First-principles data

Task: estimate the r2SCAN+D3(BJ)+SOC result for SrAsH (110) (#11) (6.3 Å film).
Answer: ionization energy 3.84 eV

Task: estimate the DFT (r2SCAN) result for BPSe4 (100) (#82) (8.4 Å film).
Answer: ionization energy 5.54 eV

Q: What does HSE12 give for LiBaGaP2 (100) (#12) (5.4 Å film)?
A: The ionization energy is 4.09 eV.

Task: estimate the DFT-LDA result for CdHgZn3Se5 (100) (#44) (8.2 Å film).
Answer: ionization energy 5.64 eV

Q: What does hybrid DFT (HSE06) give for SnGe2 (100) (#119) (4.2 Å film, hydrogen-capped)?
A: The ionization energy is 5.12 eV.

Q: What does DFT (PBEsol) give for a gold-for-copper substitution (Au(Cu)) in a sheet of Cu2CrS4 (1 in 8)?
A: The ionization energy is 5.28 eV.

Task: estimate the HISS result for an ultrathin sheet of Mo3S2Se3Te (#8) (2 layers) (remark: doubtful).
Answer: ionization energy 4.66 eV

Task: estimate the DFT (PBEsol) result for disodium peroxide (11-20) (#194) (9.2 Å film).
Answer: ionization energy 3.13 eV

Q: What does N12-SX give for the (0001) surface of Rb2HfCl6 (R-3) (11.6 Å film)?
A: The ionization energy is 7.77 eV.

Q: What does DFT (r2SCAN) give for the (10-10) surface of PbCdSe2 (P63mc) (11.0 Å film)?
A: The ionization energy is 5.53 eV.

Task: estimate the DFT-LDA result for YWN3 (010) (#26) (17.7 Å film).
Answer: ionization energy 5.20 eV

Task: estimate the hybrid DFT (HSE06) result for CdSnZn2Te4 (100) (#82) (13.0 Å film) (remark: doubtful: the cells may differ in a second way, such as a distortion that only some of them made, so their differences needn't come from the stated change).
Answer: ionization energy 5.33 eV

Task: estimate the DFT (PBEsol) result for a (110) surface slab of Cs2NaScH6 (about 9 Å thick, with Br for the outermost H).
Answer: ionization energy 4.76 eV

Q: What does r2SCAN+D3(BJ) give for CsTl2NbTe4 (001) (#121) (9.0 Å film)?
A: The ionization energy is 5.45 eV.

Task: estimate the HSE12 result for InAl2P2Sb (11-20) (#156) (4.1 Å film) (remark: doubtful: this k-mesh is coarse for a metal).
Answer: ionization energy 6.10 eV

Q: What does r2SCAN+D3(BJ)-ATM give for calcium zinc oxysulfide (11-20) (#186) (5.6 Å film)?
A: The ionization energy is 5.35 eV.

Q: What does hybrid DFT (HSE06) give for Ga6P5Sb (010) (#8) (5.9 Å film)?
A: The ionization energy is 5.09 eV.

Task: estimate the rev-vdW-DF2 result for an ultrathin sheet of Ag2BrI (#186) (1 layer) (remark: doubtful).
Answer: ionization energy 6.21 eV

Q: What does sX-LDA give for a sheet of Bi4Sb2SeTe8 (Cm) (2 layers) (remark: doubtful)?
A: The ionization energy is 5.57 eV.

Q: What does N12-SX give for CaYIr (110) (#216) (7.1 Å film)?
A: The ionization energy is 2.88 eV.

Task: estimate the N12-SX result for Cs2SnZn2Te4 (010) (#12) (4.5 Å film).
Answer: ionization energy 4.47 eV

Task: estimate the DFT-LDA result for an ultrathin sheet of SnTeS4 (#31) (2 layers).
Answer: ionization energy 5.96 eV

Task: estimate the DFT (PBEsol) result for barium zinc oxide (100) (#33) (15.8 Å film).
Answer: ionization energy 2.68 eV

Task: estimate the PBEsol+D3 result for Cs2SnCl2I2 (100) (#139) (11.1 Å film).
Answer: ionization energy 4.95 eV

Q: What does HSE12s give for the (001) surface of AuBiTe (P213) (6.9 Å film)?
A: The ionization energy is 4.89 eV.

Q: What does DFT (r2SCAN) give for Y2Cu2GeSn (11-20) (#156) (4.4 Å film)?
A: The ionization energy is 3.49 eV.

Task: estimate the hybrid DFT (HSE06) result for RbHgBiBr6 (11-20) (#149) (3.7 Å film).
Answer: ionization energy 6.91 eV

Q: What does vdW-DF-cx give for orthorhombic dicadmium stannate (110) (9.7 Å film)?
A: The ionization energy is 5.23 eV.

Q: What does WC give for CdZn2O3 (100) (#119) (8.3 Å film)?
A: The ionization energy is 5.31 eV.

Q: What does DFT (r2SCAN) give for the (11-20) surface of In3Ga2PSb4 (R3m) (8.8 Å film)?
A: The ionization energy is 4.91 eV.

Task: estimate the DFT (r2SCAN) result for the (110) surface of BeH2 (I-42d) (11.1 Å film).
Answer: ionization energy 7.89 eV

Task: estimate the vdW-DF2 result for a sheet of In2Ga2Se3Te (Pm) (3 layers) (remark: doubtful).
Answer: ionization energy 5.83 eV